Within HSE06, BiAuPd6Ba2 in R-3, #148 is found to have a calculated VBM–CBM gap of 0.00 eV.

FeAg2F5 in Immm, #71 was studied in r2SCAN+U, where its bulk modulus B equals 66 GPa.

Within r2SCAN+rVV10, defect chalcopyrite HgGa2Te4 in I-4 is found to have a Te 5s-band center vs. VBM (occupied states) of -10.93 eV, a 5p orbital population per Te atom (occupied states) of 4.4 and a Te 5p-band center vs. VBM (occupied states) of -2.37 eV.

Within r2SCAN+U, VNpCdO6 in C2/c, #15 is found to have a volume of 14.3 Å3/atom.

AuCuCa2 in Amm2, #38 was studied in r2SCAN, where its volume equals 24.5 Å3/atom.

Within r2SCAN, Ca2CmTaO6 in Pc, #7 is found to have an electron effective mass along [010] of 2.0 m0, an electron effective mass m* along a direction tilted 15° from the reciprocal axis a* of 2.3 m0 and an electron effective mass at 15° from the c axis of 4.7 m0.

Within r2SCAN, MoTiSi in Pnma, #62 is found to have a 3d-projected local density of states at the Fermi level per eV per titanium atom of 0.68, a 4d-projected local density of states at the Fermi level per eV per molybdenum atom of 0.56 and a 3p-projected local density of states at the Fermi level per eV per silicon atom of 0.078.

Bi2Sc2La2P in I4/mmm, #139 was studied in r2SCAN+rVV10, where its mean Bader charge on lanthanum atoms equals 1.33 e, its mean Bader charge on scandium atoms equals 1.49 e, its mean Bader charge on bismuth atoms equals -1.77 e and its mean Bader charge on phosphorus atoms equals -2.12 e.

Within r2SCAN, AmPbBa2O6 in P-1, #2 is found to have a magnetic moment per atom of 0.50 μB per atom.

Within r2SCAN, Ga2Pd4Mg in Cc, #9 is found to have a main component Vzz of the EFG tensor at Mg of -0.86 ×10²¹ V/m², an EFG asymmetry parameter η at the Mg site of 0.41, an absolute value of the nuclear quadrupole coupling constant of magnesium of 4.13 MHz and a highest-frequency Mg NQR line of 1.20 MHz.

Within r2SCAN, L12 GaFe3 is found to have an average Bader volume per Fe atom of 11.8 Å^3 and an average Bader volume per Ga atom of 13.0 Å^3.

Cr2CdSe3S in Imm2, #44 was studied in r2SCAN shifted to the HSE06 gap, where its calculated absorption threshold measured from the band-gap energy equals 0.58 eV, its direct absorption onset at α = 10 μm⁻¹ equals 2.29 eV, its optical absorption coefficient for vertical transitions at a wavelength of 589 nm equals 3.3 per μm and its ideal solar cell efficiency for a 0.5 μm thick absorber with direct absorption only equals 16.7 %.

Within r2SCAN, YRh3In2 in P-3m1 is found to have a volume-normalised absorption cross-section of a small spherical particle in water over 400–700 nm of 16 μm²/μm³ and a volume-normalised absorption cross-section of a small spherical particle in water over 700–1350 nm of 5.6 μm²/μm³.

Ca2Zn5Sn in Cmcm was studied in r2SCAN, where its CIE 1976 lightness equals 81, its CIELAB a* (+ red, − green) equals -2, its b* coordinate in CIELAB colour space equals 3 and its metric chroma C*ab equals 4.

LaYAu2Si2 in P-3m1 was studied in r2SCAN, where its reflectance at 450 nm equals 36 %, its reflectance at 550 nm equals 41 %, its reflectance at 633 nm equals 53 % and its reflectance at 650 nm equals 54 %.

Within r2SCAN, InRh2Si in Cmcm, #63 is found to have a free-carrier plasma energy without interband screening of 4.51 eV, a lowest unscreened intraband plasma energy over electric-field directions of 3.19 eV, a lowest plasmon energy of 18.89 eV, a solar absorptance at zero transmittance of 48 %, a visible light transmittance of a 10 nm film of 35 % and a spectral width of the indefinite-permittivity range of 0.00 eV.

ZrN2I4 in P-1 was studied in r2SCAN+rVV10 shifted to the HSE06 gap, where its 589 nm refractive index for polarization 26° off the c-axis equals 2.25, its refractive index at 589 nm nearly normal to the bc plane equals 2.51 and its n(589 nm) at 47° from the b axis equals 2.85.

ZnWTi2 in P4/mmm, #123 was studied in r2SCAN, where its N(EF) equals 0.97 per eV per atom.

VOSe in P3m1, #156 was studied in r2SCAN+rVV10, where its plasma frequency equals 2.65 eV, its rms Fermi velocity ⟨v_F²⟩^(1/2) equals 2.49 ×10⁵ m/s, its ρ0λ product equals 25.6 ×10⁻¹⁶ Ω m², its lowest Drude plasma frequency equals 0.94 eV, its maximum plasma frequency equals 3.17 eV and its best-axis ρλ equals 20.5 ×10⁻¹⁶ Ω m².

Within r2SCAN, Al3Sc4 in P6/mmm, #191 is found to have a free-carrier plasma energy without interband screening of 4.13 eV, a lowest unscreened intraband plasma energy over electric-field directions of 3.92 eV, a lowest plasmon energy of 14.23 eV, a quasi-static Q_LSPR (−ε1/ε2) at 633 nm of 0.20, a solar absorptance at zero transmittance of 40 % and a visible light transmittance of a 10 nm film of 24 %.

Ti2MnNiO6 in R3, #146 was studied in r2SCAN+U, where its B/G ratio equals 2.32, its longitudinal speed of sound equals 7.83 km/s, its sound velocity vT (shear mode) equals 4.10 km/s, its average sound speed v_avg equals 4.58 km/s, its Debye temperature θD equals 623 K and its minimum lattice thermal conductivity κ_min equals 1.9 W/(m K).

SnKIO6 in P312, #149 was studied in r2SCAN, where its E above hull equals 28 meV/atom, its cohesive energy (E_coh) equals 3.64 eV per atom, its density ρ equals 4.38 g/cm3 and its DFT+SOC formation energy equals -1.138 eV per atom.

Within r2SCAN+rVV10, GaLa3Te2 in Fddd, #70 is found to have a plasma frequency of 0.97 eV, an rms Fermi velocity ⟨v_F²⟩^(1/2) of 1.95 ×10⁵ m/s, a ρ0λ product of 114 ×10⁻¹⁶ Ω m², a lowest Drude plasma frequency of 0.84 eV, a maximum plasma frequency of 1.09 eV and a best-axis ρλ of 92.4 ×10⁻¹⁶ Ω m².

Within r2SCAN shifted to the HSE06 gap, Al2CaAs2 in R-3m, #166 is found to have a calculated absorption threshold measured from the band-gap energy of 1.25 eV, a direct absorption onset at α = 10 μm⁻¹ of 2.49 eV, an optical absorption coefficient for vertical transitions at a wavelength of 589 nm of 1.5 per μm and an ideal solar cell efficiency for a 0.5 μm thick absorber with direct absorption only of 7.0 %.

C11H15N5O3 in P-1, #2 was studied in r2SCAN+rVV10, where its E above hull equals 133 meV/atom, its cohesive energy (E_coh) equals 4.79 eV per atom and its density ρ equals 1.48 g/cm3.

Ca4NS in P2/m, #10 was studied in r2SCAN+rVV10, where its absolute value of the nuclear quadrupole coupling constant of sulfur equals 2.43 MHz and its highest-frequency S NQR line equals 1.31 MHz.

Within r2SCAN, Ni2YbGe in P63/mmc, #194 is found to have a volume-normalised absorption cross-section of a small spherical particle in water over 400–700 nm of 28 μm²/μm³ and a volume-normalised absorption cross-section of a small spherical particle in water over 700–1350 nm of 6.1 μm²/μm³.

Within r2SCAN+U+rVV10, MnNaCs3Cl6 in R-3c, #167 is found to have an absolute value of the nuclear quadrupole coupling constant of sodium of 1.48 MHz, a highest-frequency Na NQR line of 0.740 MHz, a main component Vzz of the EFG tensor at Mn of -0.79 ×10²¹ V/m², an EFG asymmetry parameter η at the Mn site of 0.00, an absolute value of the nuclear quadrupole coupling constant of manganese of 6.29 MHz and a highest-frequency Mn NQR line of 1.89 MHz.

Y4Pt3Zn in Imm2 was studied in r2SCAN, where its volume-normalised absorption cross-section of a small spherical particle in water over 400–700 nm equals 22 μm²/μm³ and its volume-normalised absorption cross-section of a small spherical particle in water over 700–1350 nm equals 4.9 μm²/μm³.

La3SiN4F in Pnma, #62 was studied in r2SCAN shifted to the HSE06 gap, where its direct absorption onset at α = 1 μm⁻¹ equals 3.46 eV, its calculated absorption threshold measured from the band-gap energy equals 0.43 eV, its direct absorption onset at α = 10 μm⁻¹ equals 3.84 eV, its optical absorption coefficient for vertical transitions at a wavelength of 589 nm equals 0.00 per μm and its ideal solar cell efficiency for a 0.5 μm thick absorber with direct absorption only equals 1.7 %.

Within r2SCAN, Pt3Rh4Ni2 in C2/m, #12 is found to have a formation energy per atom of -0.03 eV per atom.

AlMnNa2S4 in I-4, #82 was studied in r2SCAN, where its mean Bader charge on sodium atoms equals 0.87 e, its mean Bader charge on manganese atoms equals 1.29 e, its mean Bader charge on aluminum atoms equals 2.34 e and its mean Bader charge on sulfur atoms equals -1.34 e.